Simulation summary

r2SCAN on HSE06 geometries predicts that yttrium substituting for hafnium paired with an interstitial copper atom in monoclinic hafnium(IV) oxide (P21/c, no. 14) (charge -1, spin 1/2, about C1 symmetry, nucleus: Hf with 7 O at 2.08 to 2.27 Å and 1 Cu at 2.70 Å, 2.7 Å from the atom with the most spin) (remark: hardly checked against measurements for such a metal; this charge is never the stable one; the orbital term is left out, and may be large; the isotropic part lacks core polarization) has an A_iso(¹⁷⁷Hf) of -4.03 MHz and a ¹⁷⁷Hf dipolar HFC A_dip (A∥ = A_iso + 2A_dip) of 3.65 MHz.